First-principles data

ZrTi3N (Pm-3m), neutral Zr vacancy, 35-atom cell, from the pure elements by PBEsol → energy of formation 2.46 eV
MgO8Cl2 (P21/c, monoclinic), neutral missing oxygen atom (v_{O}) (site 4 of 4), 44-atom supercell by HSE06 → calculated largest energy gap near the Fermi level 6.892 eV, calculated highest occupied to lowest unoccupied eigenvalue gap 6.892 eV
TiSe2O6 (P21/c, monoclinic) by LDA (remark: doubtful: it includes the strain energy of another functional's geometry) → formation energy -1.78 eV per atom
Ir3Co (P-6m2, hexagonal) by PBEsol → magnetization M 0.50 μ_B/atom
Mo3Ge2Si4 (I4/mmm, tetragonal) by r²SCAN → cell volume per atom 13.9 Å3/atom
Ca3PdIn3Sn2 (P-62m, hexagonal) by SevenNet-l3i5 (machine-learned potential) (remark: without LO-TO splitting) → highest Γ-point phonon frequency 147 1/cm
(100) Pb3Sn2SSe4 surface (I4/mmm, tetragonal), d_slab = 8.5 Å by HSEsol → CBM depth below vacuum 3.48 eV
NaHCN2 (Pbcm, orthorhombic), neutral missing nitrogen atom (v_{N}) (3-fold site), 40-atom supercell by LDA → net spin magnetisation per cell 1 μ_B, maximum spin magnetic moment on a single atom 0.416 μ_B
(10-10) Ni2In-type FeNiGe surface, d_slab = 10.4 Å by optB88-vdW (remark: not the ground state) → DOS within ~0.2 eV of EF 0.870 states/eV per atom, DOS spin polarization near EF -46.96 %, maximum spin magnetic moment on a single atom 2.504 μ_B
Cd3Hg3Se2Te4 (P1, triclinic), neutral missing cadmium atom (v_{Cd}) (site 2 of 3), 24-atom supercell, referenced to the pure elements by PBEsol → energy of formation 1.93 eV
Ag8CuIn3 (P3m1), neutral Ag vacancy (site 6 of 8), 48-atom cell by r²SCAN (remark: doubtful: the cells may differ in a second way, such as a distortion that only some of them made, so their differences needn't come from the stated change) → DOS within ~0.4 eV of EF 0.289 states/eV per atom
LaFeF6 (Fm-3m), (001) surface, 12.8 Å film by r²SCAN → E_vac − E_VBM 7.39 eV